Calculated properties

huntite-type ErAl3(BO3)4 was studied in PBEsol, with HSE06's band energies, where its acoustic phonon contribution to electron resistivity (to the nearest 5%) equals 10 %, its momentum relaxation time τ_m of electrons equals 5 fs, its electron mobility along the highest-mobility axis (full matrix elements) equals 6 cm² V⁻¹ s⁻¹, its thermopower magnitude at an electron density of 10¹⁸ cm⁻³ from the same model equals 620 uV/K, its electron density-of-states effective mass (HSE06) equals 3.99 m₀ and its acoustic-phonon contribution to the hole resistivity, to the nearest 5% equals 5 %.